DFT results

formula & space group & theory & density of electronic states g(E) within roughly 0.4 eV on either side of the Fermi level [states/eV per atom] \\
\hline
N₂Nb₃O & P4/mmm & TPSS & 0.459 \\